Compound	Space group	Theory	Result
Mg3Ir2H5 (magnesium iridium hydride)	Cm, monoclinic	DFT-PBEsol	logarithmically averaged phonon energy ħω_log 30.7 meV; intrinsic London penetration depth 74 nm; ξ0 (clean limit) 4768 nm; λep⟨(ħω)²⟩ 1652 meV²
intermetallic CaLaHg4	P6/mmm, hexagonal	DFT-PBEsol	logarithmically averaged phonon energy ħω_log 5.6 meV; intrinsic London penetration depth 59 nm; ξ0 (clean limit) 737 nm; λep⟨(ħω)²⟩ 36 meV²
intermetallic SrYTl2	Fm-3m, cubic	DFT-PBEsol	logarithmically averaged phonon energy ħω_log 7.2 meV; intrinsic London penetration depth 48 nm; ξ0 (clean limit) 1070 nm; λep⟨(ħω)²⟩ 41 meV²
MgZn2-type KNa2	-	DFT-PBEsol	logarithmically averaged phonon energy ħω_log 9.0 meV; λep⟨(ħω)²⟩ 20 meV²
MgNiAs (magnesium nickel arsenide)	F-43m, cubic	DFT-PBEsol	logarithmically averaged phonon energy ħω_log 15.7 meV; intrinsic London penetration depth 41 nm; ξ0 (clean limit) 1126 nm; λep⟨(ħω)²⟩ 150 meV²
intermetallic SrSn2	Imma, orthorhombic	DFT-PBEsol	logarithmically averaged phonon energy ħω_log 7.6 meV; intrinsic London penetration depth 76 nm; ξ0 (clean limit) 151 nm; spread of SC gap Δ(k) over the FS 44 %; λep⟨(ħω)²⟩ 70 meV²
LaAuGa	I41md	DFT-PBEsol	logarithmically averaged phonon energy ħω_log 4.6 meV; intrinsic London penetration depth 105 nm; ξ0 (clean limit) 16 nm; spread of SC gap Δ(k) over the FS 39 %; λep⟨(ħω)²⟩ 90 meV²
Ba2Sr	Cmmm	DFT-PBEsol	logarithmically averaged phonon energy ħω_log 5.2 meV; λep⟨(ħω)²⟩ 10 meV²
β-tungsten monoboride	Cmcm, orthorhombic	DFT-PBEsol	logarithmically averaged phonon energy ħω_log 23.2 meV; intrinsic London penetration depth 34 nm; ξ0 (clean limit) 109 nm; spread of SC gap Δ(k) over the FS 48 %; λep⟨(ħω)²⟩ 843 meV²
Li2BaGe2 (lithium barium germanide)	I4/mmm, tetragonal	DFT-PBEsol	logarithmically averaged phonon energy ħω_log 8.8 meV; intrinsic London penetration depth 60 nm; ξ0 (clean limit) 313 nm; spread of SC gap Δ(k) over the FS 59 %; λep⟨(ħω)²⟩ 164 meV²
Mg2TlGa	Fm-3m	DFT-PBEsol	logarithmically averaged phonon energy ħω_log 6.6 meV; intrinsic London penetration depth 29 nm; ξ0 (clean limit) 458 nm; spread of SC gap Δ(k) over the FS 48 %; λep⟨(ħω)²⟩ 91 meV²; clean-limit depairing current density 26 MA/cm²
ZrBe2	P63/mmc	DFT-PBEsol	logarithmically averaged phonon energy ħω_log 26.2 meV; λep⟨(ħω)²⟩ 389 meV²
intermetallic Ba2PtGa	Amm2, orthorhombic	DFT-PBEsol	logarithmically averaged phonon energy ħω_log 6.3 meV; intrinsic London penetration depth 83 nm; ξ0 (clean limit) 81 nm; spread of SC gap Δ(k) over the FS 33 %; λep⟨(ħω)²⟩ 62 meV²
intermetallic NbGa2Al	I4/mmm, tetragonal	DFT-r2SCAN	logarithmically averaged phonon energy ħω_log 21.4 meV; r2SCAN-calculated λ × mean-squared phonon energy 55 meV²
SrNiSb (strontium nickel antimonide)	P-6m2, hexagonal	DFT-PBEsol	logarithmically averaged phonon energy ħω_log 11.6 meV; λep⟨(ħω)²⟩ 61 meV²
intermetallic HfTaMo	I4mm, tetragonal	DFT-PBEsol	logarithmically averaged phonon energy ħω_log 11.8 meV; intrinsic London penetration depth 52 nm; ξ0 (clean limit) 39 nm; spread of SC gap Δ(k) over the FS 65 %; λep⟨(ħω)²⟩ 208 meV²; clean-limit depairing current density 94 MA/cm²